Hg3SbAs2P3 [Cm] | HSE06+D3(BJ) (remark: doubtful: it includes the strain energy of another functional's geometry) | energy of mixing from HgAsP and HgSbP in the R3m structure 2.172 meV/atom